Simulation summary

tetragonal TiCdGa2 (space group P4/mmm) by DFT-PBEsol → elastic Debye temperature 350.7 K